Computed values

Within AM05, Al8N4As3P (Cm) (remark: doubtful: it includes the strain energy of another functional's geometry) is found to have an alloy formation enthalpy from the Pmn21 parent compounds Al2NP and Al2NAs of 2.512 meV/atom.